Calculations on Li3Au (Fm-3m) with r²SCAN yield a net magnetic moment μ of 0.0 μB per atom.

With r²SCAN, we obtain for RaBaH3 (P21/m) a net magnetic moment μ of 0.2 μB per atom.

Calculations on TiIn12N2 (P-3m1) with r2SCAN+rVV10 yield a ρ_calc of 7.28 g/cc, an atomization energy per atom of 3.28 eV per atom and a total density of states (TDOS) at EF of 0.347 per eV per atom.

With HSE06, we obtain for Sr3PbO4 (Pm-3m) a theoretical Eg^dir of 2.15 eV.